First-principles data

We ran r²SCAN+rVV10 on rev-vdW-DF2 geometries on an ordered monolayer of the sulfonic acid C10H5F17O3S (R-SO3H → RSO3* + H*, R = 1H,1H,2H,2H-perfluorodecyl, H* on a surface anion) on bare wurtzite ZnO(10-10) (remark: this kind of calculation missed its lab check) and found that its packing density with the lowest energy per molecule (out of 1.99, 2.39 and 2.98) is 2.98 molecules/nm².
We ran r2SCAN on a (10-11) slab of Bi (elemental bismuth) [R-3m] (A7 structure, 18.7 Å slab, relaxed in the 1×1 cell, cut between atomic planes 2.01 Å apart, for the outermost Bi atom) (remark: may depend on the slab's thickness) and found that its outward displacement from the bulk site is 0.27 Å, its lateral displacement from the bulk site is 0.56 Å, its Bader charge is -0.02 e and its shortest Bi-Bi distance is 3.064 Å.
We ran r²SCAN ΔSCF on r²SCAN+rVV10 geometries on a surface Ti atom (bonded to 4 O, and to O of the adsorbate; 1.5 Å below the adsorbate-free surface's top heavy atom) beside reacted butanal (turned into C4H9O2 (with OH from the slab, on Ti)) on TiO2(001) (anatase, hydroxylated, terminal OH at 4.7 nm⁻²) (adsorbed at an areal density of 0.78/nm²) (remark: the real surface's full reconstruction is left out; other products may be lower; less sure for a transition metal in a compound) and found that its core-level Ti 2p3/2 binding-energy shift (relative to the substrate's own line) is -0.36 eV, its initial-state part of the Ti 2p3/2 shift (relative to the substrate's own line) is -0.58 eV and its final-state (screening) part of the Ti 2p3/2 shift (relative to the substrate's own line) is 0.22 eV.
We ran DD-PBE0 on HSE06 geometries on a pair made of a Ga-for-Ge substitution and an Al-for-Ge substitution in tetragonal germanium(IV) oxide (charge -1, spin 1/2, about Cs symmetry, nucleus: O with 2 Ge at 1.86 to 1.88 Å and 1 Al at 1.88 Å, 2.6 Å from the atom with the most spin, mean of 2 alike) and found that its isotropic ¹⁷O hyperfine coupling a is -4.22 MHz, its axial ¹⁷O hyperfine coupling b (A∥ = a + 2b) is -5.58 MHz, its quadrupole coupling eQVzz/h of ¹⁷O is 6.25 MHz and its net spin on the atom (in its Voronoi cell) is 0.029 electrons.
When H-capped diamond(111) (one H on every first-layer C) with adsorbed OH (coverage 1.14 per nm², reacted: OH2 (with H from the surface, unbound)) is calculated with r²SCAN+rVV10, the nonlocal dispersion term of the adsorption energy is -0.07 eV.
We ran DD-r²SCAN on a pair made of an Y-for-Hf substitution and a Sr-for-Hf substitution in HfZrO4 (hafnium zirconate) [Pc] (ordered phase of the alloy, minimum-energy defect configuration at each q) (remark: the pair may not be bound; its two charges lie on unlike sites or axes; not checked against measurements) and found that its transition level above valence band (-1/-3) is 1.77 eV, its pressure coefficient of the transition level's height above the valence band (-1/-3) is 11 meV/GPa and its pressure coefficient of the transition level's depth below the conduction band (-1/-3) is 2 meV/GPa.
We ran rev-vdW-DF2 on N2 adsorbed on Ru(0001) precovered with 5.9 Cl per nm² (1.02 nm² cell) (remark: this method missed its lab check on clean surfaces) and found that its adsorption energy (negative if bound) is -0.78 eV and its change in adsorption energy from the clean surface (positive if weaker) is -0.04 eV.
When vanadium (V, which isn't a vacancy) on Si's site next to interstitial C in 4H-SiC [P63mc] (4H polytype, charge -1, on the Si site with 4 C at 1.88 to 1.89 Å and the C site with 4 Si at 1.89 Å, atom: V with 5 C at 1.63 to 2.47 Å, part of the defect) is calculated with PBEsol ΔSCF on r²SCAN geometries (remark: such values missed their lab check, which had only other elements; less sure, as charge may have moved towards the hole), the core-level V 2p binding-energy shift (relative to vanadium (V, which isn't a vacancy) on Si's site at charge +1) is -3.16 eV.
We ran HSE06 on Ti adsorbed on free-standing single-layer 2H-WS2 with 2% biaxial compressive strain (remark: such values missed their lab check) and found that its transition level above valence band (+2/+1) is 0.17 eV, its transition level below conduction band (+2/+1) is 2.38 eV and its transition level relative to the vacuum level (+2/+1) is -5.86 eV.
We ran B2GP-PLYP-D3(BJ)//ωB97X-D3(BJ) on the gas-phase dissociative electron attachment e⁻ + Mg(EtCp)(OH) → Mg(EtCp)⁻ + OH (remark: not checked against measurements) and found that its thermochemical threshold energy at 0 K is 3.67 eV.
We ran r2SCAN on the F-43m InSb host with gallium incorporated at 3.12% of the indium lattice positions (4.5×10²⁰ cm⁻³) (without spin-orbit coupling, r2SCAN+rVV10 cell size and shape kept as before doping, periodically spaced neutral dopants) (remark: not checked against measurements) and found that its calculated band gap of the undoped host is 0.112 eV and its calculated gap between the doped cell's filled and empty bands (at the sampled k-points) is 0.071 eV.
When the reaction B(C2H5)3(g) + NH2* → NH(B(C2H5)2)* + C2H6(g) (exchange with a surface group; the two bonds swap partners) at a surface Al atom on otherwise clean AlN(10-10) (a neighbouring N bears H, 1.23 nm² cell) is calculated with transition-state theory on r²SCAN+rVV10 (remark: not checked against measurements), the log10 of the rate constant of crossing the barrier in s⁻¹ (from the adsorbed state, 1100 °C) is 7.2, the log10 of the rate constant of crossing the barrier in s⁻¹ (from the adsorbed state, 1350 °C) is 8.3 and the log10 of the rate constant of crossing the barrier in s⁻¹ (from the adsorbed state, 1600 °C) is 9.0.
We ran LAK on r²SCAN geometries on a Ga atom (bonded to 5 O; 3.50 Å from the defect) at interstitial H (charge -1; as H on metal; nearest metals Ga at 1.6 Å, In at 2.0 Å, In at 3.3 Å, Ga at 3.4 Å and Ga at 3.5 Å) in amorphous In-Ga oxide (In:Ga = 1:5) (remark: such values missed their lab check; a learned potential made the glass; usually not the lowest form at this charge) and found that its quadrupole coupling C_Q of ⁷¹Ga is -10.9 MHz.
We ran r²SCAN+rVV10 on the band of the rock of CH3 bonded to C (mixed with the rock of CH3 bonded to N; C-C stretch of CH3 bonded to C; the highest in wavenumber of 3 such; 5 modes per cell) at the reacting site after the step Hf(NEtMe)4 → Hf(NEtMe)3* + NEtMe* on bare buckled-dimer Ge(100)-p(2×2) surface (slab model with a cell area of 1.3 nm²) (remark: the product may have lower forms) and found that its harmonic wavenumber (intensity-weighted mean) is 1063 cm-1 and its harmonic wavenumber with D in place of H is 852 cm-1.
We ran r²SCAN+rVV10 on HfO2:Gd (Pca2₁, 6.25% cation-site substitution, 1.56% of O sites vacant for charge balance) ((001) film under -2% biaxial strain, one quasirandom Hf30Gd2O63 supercell, lowest of the unconstrained polarization-reversal paths found, 32 f.u. reversed) (remark: 4f levels left out) and found that its volume per cation site (at the transition state) is 32.80 Å³ and its calculated band gap (at the transition state) is 4.0 eV.
We ran HSE06 on r²SCAN+rVV10 geometries on GaN:Li,Hf (8.33 and 16.7 cat%, respectively), layered hexagonal structure with the layers fixed flat (0 GPa, Ga36Hf8Li4N48 quasirandom supercell, single configuration) (remark: not checked against measurements) and found that its highest filled level relative to the wurtzite phase's (aligned at the anions) is 0.22 eV and its lowest empty level relative to the wurtzite phase's (aligned at the anions) is -0.05 eV.
When intact adsorbed WOCl4 on pristine TiN (100) facet (adsorbed at an areal density of 0.86/nm²) is calculated with r²SCAN on r²SCAN+rVV10 geometries, the work function with the adsorbate is 4.80 eV.
When the etch step (*Ge)2(*GeCl)SiCl + Cl(g) → (*Ge)(*GeCl)SiCl2 + *Ge• (Cl• breaking the Si-Ge back bond, from the Si side) on Si0.5Ge0.5(100) (2×1) reconstruction with one Cl on each atom of the dimers (site with one Si atom initially bonded to one Cl (2.04 Å) and three Ge (2.38, 2.39, 2.46 Å), 1.22 nm² surface cell) is calculated with rev-vdW-DF2//r²SCAN+rVV10 (remark: r2SCAN+rVV10 missed its lab check on barriers; one random arrangement of the alloy; semilocal DFT tends to lower or remove radicals' barriers; the saddle may be that of another motion), the activation barrier (from the adsorbed state) is 0.03 eV.
When CH3CH2OH* on Mo(110) with C5H5 preadsorbed at 2.3 nm⁻² (periodic surface cell of 1.75 square nanometres) is calculated with rev-vdW-DF2 (remark: this method missed its lab check on clean surfaces; the clean surface's cell may differ in width), the change in adsorption energy from the clean surface (positive if weaker) is 0.15 eV.
We ran r²SCAN+rVV10 on the reaction O-H* + O-Sn(NMe2)3* → (O)2Sn(NMe2)2* + HNMe2 (later ligand exchange; following O-H* + Sn(NMe2)4 → O-Sn(NMe2)3* + HNMe2; the grafted Sn is bonded to two O and one OH of the surface) on (001) surface of monoclinic HfO2, hydroxylated with 7.6 bridging OH per nm² (computational cell spanning 1.06 nm^2) and found that its zero-point correction to the activation barrier is -0.08 eV and its zero-point correction to the reaction energy (to the separated products) is 0.00 eV.
We ran HSE06 on V_O defect in the interface region of HfO2 on GaN(0001) (GaN(0001)/a-HfO2, Ga face, interface 1, 0.8 Å into a-HfO2, site coordinated by 1 Ga + 2 Hf) (remark: one site in one model) and found that its net spin moment (charge state -2) is 0.00 μB and its shortest distance across the vacancy, Ga-Hf (charge state -2) is 2.77 Å.
When a slab of hexagonal wurtzite Ga0.67Sc0.33N(0001) in contact on both sides with the (0001) surface of short-circuited zirconium electrodes (thickness 8 cation planes, ordered alloy with minority-cation zigzag chains, hcp Zr at the film's in-plane lattice, single-domain, layers numbered from the interface with negative bound charge (P pointing away from it)) is calculated with r²SCAN+rVV10 (remark: not checked against measurements; an interface reacted), the mean cation Bader charge in cation plane 1 is 0.46 e, the mean cation Bader charge in cation plane 2 is 1.67 e, the mean cation Bader charge in cation plane 3 is 1.70 e, the mean cation Bader charge in cation plane 4 is 1.70 e, the mean cation Bader charge in cation plane 5 is 1.70 e and the mean cation Bader charge in cation plane 6 is 1.70 e.
We ran binary-encounter-Bethe (BEB) theory on Hartree-Fock orbitals with an ωB97M-V threshold on gaseous YCl2(NMe2) (name: dichloro(dimethylamido)yttrium) (remark: not checked against measurements) and found that its electron-impact ionization rate coefficient (Maxwellian electrons, kT = 2 eV) is 5e-16 m³/s, its electron-impact ionization rate coefficient (Maxwellian electrons, kT = 3 eV) is 3.9e-15 m³/s, its electron-impact ionization rate coefficient (Maxwellian electrons, kT = 5 eV) is 2.5e-14 m³/s and its electron-impact ionization rate coefficient (Maxwellian electrons, kT = 10 eV) is 1.3e-13 m³/s.
We ran PBEsol ΔSCF on HSE06 geometries on an As atom (bonded to 1 Ga at 2.45 Å, 1 Al at 2.66 Å and 1 In at 2.67 Å; 1.6 Å from the defect's centre; 0.7 Å into the In0.5Ga0.5As from the interface) at an As dangling bond (backed by one Al, one Ga and one In) with added F (charge -1; spin moment 1 μB; 0.3 Å into the In0.5Ga0.5As from the interface) in a stack of Al2O3 on As-terminated In0.5Ga0.5As(001) (remark: atoms' shifts narrowly missed their lab check; one small model of the interface; the alloy is an ordered stand-in; the mean of any spin-split line; the passivant doesn't stay bonded at the defect; the defect has rebonded away from its first site) and found that its core-level As 3d binding-energy shift (relative to the mean line inside the In0.5Ga0.5As without the defect) is -0.68 eV.
We ran HSE06 on a pair made of a vacant N site and an O-for-N substitution in GaN (gallium mononitride) (charge +1, spin 1/2, about Cs symmetry, nucleus: Ga with 3 N at 1.94 to 1.97 Å, 3.12 Å from the atom with the most spin, mean of 2 alike) and found that its quadrupole coupling eQVzz/h of ⁶⁹Ga is 35.5 MHz, its field-gradient asymmetry η is 0.29, its net spin on the atom (in its Voronoi cell) is 0.149 electrons, its net s spin on the atom (in its PAW sphere) is 0.033 electrons, its net p spin on the atom (in its PAW sphere) is 0.047 electrons and its net d spin on the atom (in its PAW sphere) is 0.006 electrons.
We ran LAK on r²SCAN geometries on an O atom (bonded to 1 In and 2 Zn; 1.73 Å from the defect) at interstitial H (charge +1; as a hydroxyl; nearest metals Zn at 2.5 Å, Zn at 2.5 Å, In at 2.7 Å, In at 2.7 Å and In at 2.7 Å) in amorphous In-Ga-Zn-O (In:Ga:Zn = 1:1:2) (remark: such values missed their lab check; a learned potential made the glass; includes a lasting rearrangement of the glass) and found that its quadrupole coupling C_Q of ¹⁷O is 3.42 MHz.
When the gas-phase abstraction ScCp2Cl + CH3 → ScCp2 + CH3Cl is calculated with PW6B95-D3(BJ)//ωB97X-D3(BJ) (remark: the same calculation in ωB97M-V missed its lab check on activation energies; the saddle lies below the separated products), the activation enthalpy at 298 K (from separated reactants, doublet path) is 89.1 kJ/mol.
When Ru-site Zr in amorphous Ru50Ti50 (site average) is calculated with r2SCAN (remark: this method missed its lab check; a learned potential made the glass; only 1 site gave a value; sites were chosen for an easy hop of the host's atom), the activation energy of the vacancy hop relative to Ru's own (barrier difference less binding) is -0.44 eV.
We ran rev-vdW-DF2//r²SCAN+rVV10 on the reaction O-H* + Ni(dmamp)2 → O-Ni(dmamp)* + Hdmamp (first ligand exchange; dmamp = 1-dimethylamino-2-methyl-2-propoxo) on α-cristobalite SiO2(101) with 4.9 single silanols per nm² (1.63 nm² cell) (remark: r2SCAN+rVV10 missed its lab check on barriers; a higher saddle may lie on the way; a lower path may exist; a spin crossing wasn't calculated) and found that its activation barrier (from the adsorbed state) is 1.14 eV, its transition-state energy (relative to the separated reactants) is -0.50 eV, its reverse barrier (from the adsorbed products) is 0.07 eV and its overall barrier (largest rise from any state to a later one, desorption included) is 2.03 eV.
When wurtzite AlN doped with 33.3% Y on the cation sites ((0001) film under -3% biaxial strain, one quasirandom Al32Y16N48 supercell, lowest of the unconstrained polarization-reversal paths found, 48 f.u. reversed) is calculated with LDA (remark: not checked against measurements; the path passes a structure below both polar states), the switching barrier is 26.3 meV per formula unit.
When aqueous [Pd(C2H4NO2)2] (square planar, singlet, ligand bound by 2 amine N and 2 carboxyl O; ligand, in any protonation state: glycinate) is calculated with ωB97M-V/SMD//B3LYP-D4 with no outer waters, the intrinsic atomic orbital charge on Pd is 0.91 e, the mean intrinsic atomic orbital charge per glycinate ligand is -0.45 e and the intrinsic atomic orbital charge on the most positive H is 0.351 e.
When Al on Zn's site near the interface of amorphous Al2O3 on ZnO(11-20) (in the ZnO, 2.3 Å away from interface 1) is calculated with HISS (remark: one site in one model; shallow levels aren't counted), the stable charge across the gap of ZnO is 1 e.